Calculated properties

| Crystal | System | Functional | Remark | log10 of the uptake selectivity for W(110) over SiOCH (ratio of rates) at 150 °C | log10 of the uptake selectivity for W(110) over SiOCH (ratio of rates) at 250 °C |
|---|---|---|---|---|---|
| W(110) (bare) versus SiOCH, represented by methylated amorphous SiO2 with 2.8 Si–CH3 and 1.4 OH per nm² | initial uptake of pentakis(dimethylamido)tantalum after the inhibitor acetylacetone (enol) (100 Pa; a layer with a one-molecule gap in each cell wherever it stays), P_prec = 10 Pa | transition-state theory on optB88-vdW//r2SCAN+rVV10 (no better than guessing on published processes) | r2SCAN+rVV10 missed its lab check on sticking probabilities; first steps on ideal surfaces, not a film's selectivity; one patch of a glass that a learned potential made; the slab may have a lower form; this approach missed its lab check on selectivity; uptake on W(110) is rough | -13.2 | -12.8 |